First-principles data

r2SCAN on HSE06 geometries gives Si on Ga's site next to a vacancy of Ga in wurtzite GaN [P63mc] (charge 0, spin 1, about C1 symmetry, nucleus: Ga with 4 N at 1.91 to 1.99 Å, 5.15 Å from the atom with the most spin) (remark: the ground state is unsure) a ⁶⁹Ga nuclear quadrupole coupling eQV_zz/h of -14.8 MHz and a net spin within the atom's Voronoi cell of -0.007 electrons.